DFT results

1. Sb4As3I3 (space group C2/m): r2SCAN+rVV10 density of states within about 0.2 eV of the Fermi level 0.401 states/eV per atom
2. trigonal Ga2AlIn3N6 (space group P31m, trigonal), +1.5% uniaxial strain along [0001]: PBEsol hole mass (harmonic mean over directions) 0.219 m_e, energy relative to the unstrained cell 2.499 meV/atom, uniaxial stress, positive in tension 4.042 GPa